Simulation summary

Crystal & Case & Method & Remark & Isotropic ¹¹⁵In hyperfine coupling [MHz] & Principal ¹¹⁵In hyperfine value (smallest in size) [MHz] & Principal ¹¹⁵In hyperfine value (middle in size) [MHz] & Principal ¹¹⁵In hyperfine value (largest in size) [MHz] \\
\hline
InGaZnO4 in the amorphous state & In atom (neighbours O at 2.15, 2.16, 2.20, 2.21, 2.26 and 2.35 Å; nearest metal Zn at 3.16 Å; 5.27 Å from the defect) at an O vacancy (charge +1; the missing O was bonded to 2 In and 2 Zn; nearest metals Zn at 1.9 Å, In at 2.1 Å, In at 2.4 Å, Ga at 3.0 Å and Zn at 3.4 Å) & HSE06 on r²SCAN geometries & not checked against measurements; a learned potential made the glass; it may ionize in a larger cell; this method's Ga and In couplings were 30 to 70% too small in two measured radicals; the isotropic part lacks core polarization; this form is never the stable one in HSE06 & 77.2 & 76.4 & 76.5 & 78.7 \\